Simulation summary

r²SCAN predicts that HfTe<sub>2</sub> (Fd-3m) has a calculated bandgap of 0.0 eV.